Within PBEsol, Sn substituting for Li (site 1 of 2) in Li3Mg3Ag2 in Amm2 (1 in 12) is found to have an a of 4.798 Å, a b lattice parameter of 5.902 Å, a unit cell dimension c of 10.27 Å, a ⟨d⟩ from the doped site to its 12 NNs of 2.972 Å and a volume change per atom of 0.821 %.

Within LDA, orthorhombic MoPtNi in Imm2 is found to have a density of states within about 0.2 eV of the Fermi energy of 0.673 states/eV per atom and an average vF of 4.256 10⁵ m/s.

germanium was studied in SCAN, where its computed energy band gap equals 0.15 eV.

Within SCAN, a neutral Pb vacancy in ScPb2TaO6 in Amm2 (30-atom cell) is found to have a computed maximum gap around the Fermi energy of 2.022 eV and a computed E_gap (HOMO-LUMO) of 0.852 eV.

the (010) monoclinic PtNiCu2 surface in C2/m (7.9 Å thin film) was studied in PBEsol, where its WF equals 4.80 eV.

Within PET-OMat-S+D3(BJ) (machine-learned potential), a neutral Al vacancy in In3AlP2Sb2 in R3m (32-atom cell, from the pure elements) is found to have a formation energy E_f of 1.43 eV.

the (110) cubic Ni2MnIn surface in Fm-3m (4.3 Å thin film) was studied in PW91, where its density of states within about 0.2 eV of the Fermi energy equals 0.693 states/eV per atom, its spin polarization ratio near the Fermi energy equals -14.82 % and its maximum local spin moment equals 3.648 μB.

S substituting for P (next to 3 Al and 1 P) in GaAlP2 in R3m (1 in 14) was studied in rSCAN, where its total magnetization of the cell equals 1 μB and its maximum local spin moment equals 0.273 μB.

A neutral niobium-on-platinum antisite (NbPt) in A15 Nb3Pt in Pm-3n (32-atom cell, Nb-rich growth conditions) was studied in SevenNet-0 (machine-learned potential), where its formation energy E_f equals -0.39 eV.

the (110) tetragonal NbNO surface in I4_1md (8.4 Å thin film) was studied in LAK (remark: doubtful: it includes the strain energy of another functional's geometry), where its surface energy γ equals 1.43 J m-2.

trigonal Au2CuSn3 in P-3m1 was studied in SevenNet-0 (machine-learned potential), where its isotropic shear modulus μ (Hill approximation) equals 11.98 GPa, its VRH-averaged elastic modulus E equals 34.06 GPa, its second-order elastic constant C11 equals 84.96 GPa, its second-order elastic constant C12 equals 69.62 GPa, its second-order elastic constant C13 equals 61.74 GPa and its second-order elastic constant C33 equals 97.18 GPa.

Within PET-MAD-S 1.6 (machine-learned potential), the (11-20) trigonal Mg4S2SeTe surface in P3m1 (4.2 Å thin film) is found to have a surface energy γ of 0.40 J m-2.

Within PBEsol, the (100) surface of bismite (bismuth(III) oxide) (10.8 Å thin film) is found to have a surface energy γ of 0.55 J m-2.

HfGe2N4 in R3m was studied in PBEsol, where its volume equals 11.2 Å^3/atom.

Within PET-MAD-S 1.6 (machine-learned potential), a neutral vacancy on the aluminum sublattice (VAl) (site 2 of 5) in trigonal ordered W0.5Mo0.5Al5 in P312 (36 atoms per supercell, pure elements as reference) is found to have a formation energy E_f of 1.66 eV.

Experiment gives In (I4/mmm) a work function of 4.2 eV. the (110) cubic indium surface in Im-3m (13.5 Å thin film) was studied in PBE, where its WF equals 3.82 eV.